ωB97X-D3(BJ) predicts that gaseous Cu(nacnac)(SMe2)⁻ (doublet, in loosely held pieces, anion of: (dimethyl sulfide)(N,N'-dimethyl-2,4-pentanediiminato)copper) (remark: the ion is at best metastable) has a minimum interatomic separation between Cu and N of 1.993 Å and a R_Cu–S of 4.457 Å.